Computed values

Q: What does harmonic transition-state theory on optB88-vdW//rev-vdW-DF2 give for BH3* → BH2* + H* on Mo(110) already carrying 6.2 × 10¹⁴ Br adatoms/cm² (1.12 nm² surface supercell) (remark: the same calculation in rev-vdW-DF2 missed its lab check on clean surfaces' barriers; any barrier to entering the layer is left out)?
A: The log10 of the reactive sticking probability at 300 °C, assuming no blocking by the layer is 0.0.

Q: What does harmonic transition-state theory on optB88-vdW//rev-vdW-DF2 give for dissociation of adsorbed N2H4 into 2 adsorbed NH2 on Ru(0001) at an O precoverage of 11.8 nm⁻² (surface cell area 1.02 nm²) (remark: the same calculation in rev-vdW-DF2 missed its lab check on clean surfaces' barriers; the layer rearranges into a higher form than its reference, and a lower one may exist; any barrier to entering the layer is left out)?
A: The log10 of the reactive sticking probability at 300 °C, assuming no blocking by the layer is -0.1.